{"compound": "Al(CH₃)Cl on Al-terminated Al₃Ta(110)", "method": "rev-vdW-DF2", "d(Al_ads–Ta_surf), shortest [Å]": 2.69, "shortest Al(adsorbate)–Al(surface) bond length [Å]": 2.87, "d(Cl_ads–Al_surf), shortest [Å]": 2.41, "Al-C bond length of the adsorbed species [Å]": 1.97, "C-H bond length of the adsorbed species [Å]": 1.10, "Al-Cl bond length of the adsorbed species [Å]": 2.36}